crystal; symmetry; system; functional; result
W₄TiTa₃; No. 65; -; PBEsol; E_form -0.05 eV/atom
wurtzite InAs; P63mc; -4.5% biaxial strain in the (0001) plane, other dimensions held; r2SCAN; "average nearest-neighbor distance 2.561 Å; shortest In–neighbor distance in the first coordination shell 2.561 Å; d_max from In to its first coordination shell 2.588 Å"